First-principles data

HSE06 run on Na3Li4Ag2As3 (Cc) finished: calculated band gap = 0.84 eV